DFT results

Bi4S2TeSeCl4 (Cm); rev-vdW-DF2; harmonic average of the effective mass of holes over crystal directions: 1.097 m0; excess enthalpy over a mechanical mixture of P3m1 Bi2STeCl2 and P3m1 Bi2SSeCl2: 1.001 meV/atom
CaPS3 (R-3), freestanding sheet, 4 layers thick; rVV10; harmonic average of the effective mass of holes over crystal directions: 2.224 m0